crystal  space group  case  functional  remark  result
Cd2Zn2TeSe3  C2  neutral Zn vacancy defect, Zn-rich growth conditions  r²SCAN  -  formation energy 3.36 eV
Y2Zr2N3  C2/m  -  r²SCAN  -  shear modulus 106 GPa; Young's modulus 260 GPa
Ba2LaSbO6  R-3  -  HSE  without LO-TO splitting  highest zone-center phonon 734 cm⁻¹
CoAuSn2  P-3m1  -  r2SCAN+rVV10  the magnetic order is undecided  magnetic moment 0.00 μB per atom
Y2InSe  P6_3/mmc  -  r2SCAN+rVV10  with most of the surface rearranged  elongation of the equilibrium shape 1.44; flatness of the equilibrium shape 1; share of the equilibrium shape on its main form of face 44 %; mean surface energy of the equilibrium shape 0.967 J/m²; formation energy of a 5 nm particle -1.076 eV per atom; sphericity of the equilibrium shape 0.93
PdSO4  C2/c  -  r²SCAN  -  formation energy -1.06 eV per atom
antiperovskite La3SnC  -  -  r²SCAN  -  calculated band gap 0.00 eV
SnO  Pmn2_1  substitutional Cu impurity at the Sn site  r2SCAN+rVV10, against HSE06's band edges  -  defect's acceptor level, above the valence-band top 0.84 eV; defect's deepest level, from the nearer band edge 0.84 eV